{"formula": "orthorhombic K₂P₂S₆", "sg": "Immm, No. 71", "xc": "r2SCAN+rVV10", "formation energy [eV/atom]": -0.80}
{"formula": "cubic KSrNbTcO₆", "sg": "F4̄3m, No. 216", "xc": "hybrid DFT (HSE06)", "formation energy [eV/atom]": -2.44}
{"formula": "hexagonal La₈Ni₄Ga₄I₃", "sg": "P6̄m2, No. 187", "xc": "DFT (r2SCAN)", "formation energy [eV/atom]": -0.81}
{"formula": "monoclinic TlAuTe₃", "sg": "C2/c, No. 15", "xc": "r2SCAN+rVV10", "formation energy [eV/atom]": -0.12}
{"formula": "tetragonal SrGa₂Te₄", "sg": "I4̄, No. 82", "xc": "r2SCAN+rVV10", "formation energy [eV/atom]": -0.82}
{"formula": "tetragonal Cs₂CoAuF₆", "sg": "I4/mmm, No. 139", "xc": "r2SCAN+U", "formation energy [eV/atom]": -2.23}
{"formula": "orthorhombic osmium tetrachloride", "sg": "Cmmm, No. 65", "xc": "DFT (r2SCAN)", "formation energy [eV/atom]": -0.62, "measured": "OsCl4 (phase not stated): formation enthalpy -60.9 kcal/mol (298 K)"}
{"formula": "shandite-type Pd₃Pb₂Se₂", "xc": "DFT (r2SCAN)", "formation energy [eV/atom]": -0.46}
{"formula": "ZnTa2N3", "sg": "Cm", "xc": "DFT (r2SCAN)", "formation energy [eV/atom]": -0.93}
{"formula": "hexagonal CaCuSi", "sg": "P6̄m2, No. 187", "xc": "DFT (r2SCAN)", "formation energy [eV/atom]": -0.42}
{"formula": "monoclinic LiCrTcO₄", "sg": "Pc, No. 7", "xc": "r2SCAN+U", "formation energy [eV/atom]": -2.10}
{"formula": "GeMo2Si3N8", "sg": "Pm", "xc": "DFT (r2SCAN)", "formation energy [eV/atom]": -0.91}